formula, space group, case, theory, remark, surface energy per unit area [J m-2], measured
Al4Co8FeZr3 (2 1 1), "Pm-3m, cubic", -, r2SCAN, -, 2.5, -
cubic K2SiH6, Fm-3m, (111) surface, r2SCAN, -, 0.2, -
calcium carbonate (1 1 -1), "P-1, triclinic", -, r2SCAN, -, 0.5, CaCO3 (R-3c): surface energy = 0.23 J/m² (experimental)
Hg2ScSn (0 0 1), "I4/mmm, tetragonal", -, r²SCAN+rVV10, perhaps lowered by a distortion, 0.8, -
VO, R-3m, (101) surface, r2SCAN, -, 1.6, -
aluminium orthophosphate (1 0 -1), "P2_1, monoclinic", -, r2SCAN, -, 0.7, -
La2N3Ru (0 1 1), "Immm, orthorhombic", -, r2SCAN, -, 1.3, -
GaSbSn3 (0 0 1), "C2/m, monoclinic", -, r²SCAN+rVV10, -, 0.8, -
Nb4WMo2Bi, Pmmm, (010) surface, r2SCAN, -, 1.9, -
ordered Mg0.125Zn0.875Co2S4 (1 0 0), "P-43m, cubic", no spin, r2SCAN, may be polar, 1.1, -
Ca4MgNiSi2 (0 0 1), "I4/mcm, tetragonal", no spin, r2SCAN, perhaps lowered by a distortion, 0.8, -
HNi3Sc (10-13), "P6_3/mmc, hexagonal", no spin, r2SCAN, -, 1.9, -
AsCoRh (1 0 0), "Pnma, orthorhombic", -, r2SCAN, -, 1.0, -
L12 GeMn3 (2 2 1), -, -, r2SCAN, -, 1.5, -
NZr3 (11-20), "P6_322, hexagonal", -, r2SCAN, -, 2.1, -
Ge3O8Sr2 (2 2 -1), "C2/m, monoclinic", -, r2SCAN, -, 0.7, -
wurtsalt N2ZnZr (01-12), -, -, r2SCAN, -, 1.4, -
Mg4Si2O7(OH)2·H2O (0 1 0), "Cm, monoclinic", -, r²SCAN+rVV10, -, 1.2, -
VSBr, Pmmn, (011) surface, r²SCAN+rVV10, -, 0.2, -
CrMoO3 (0001), "R-3, rhombohedral", -, r²SCAN+U, -, 1.6, -
lithium gallium disulfide (1 1 0), "I-42d, tetragonal", -, r2SCAN, -, 0.4, -
FeMnSi (2 1 0), "Pnma, orthorhombic", -, r2SCAN, -, 1.9, -
Mg2(CH2O2N)(BO3), "Ama2, orthorhombic", (0 1 0) facet, r2SCAN, -, 0.5, -
ordered PbZr0.5Ti0.5O3 (1 1 0), "P4mm, tetragonal", -, r2SCAN, -, 0.9, -
Mn5PdPt4 (1 1 0), "C2/m, monoclinic", -, r2SCAN, -, 2.1, -
NbCo2, I4/mmm, (103) surface, r²SCAN+D3, -, 3.0, -
Cs8FN9O5Se (1 0 1), "P1, triclinic", -, r²SCAN+rVV10, perhaps lowered by a distortion, 0.2, -
Zn2AuInO4, R3m, (01-15) surface, r2SCAN, may be polar, 1.2, -
Cr3Ge, P4/mmm, (001) surface, r2SCAN, -, 1.5, -
Ba3F3N (4 0 -1), "P2_1/m, monoclinic", -, r2SCAN, perhaps lowered by a distortion, 0.3, -
ordered Mg0.25Hg0.75Te (1 0 0), "P-43m, cubic", -, r²SCAN+rVV10, -, 0.2, -
MnFeAs, P-62m, (20-21) surface, r2SCAN, -, 1.0, -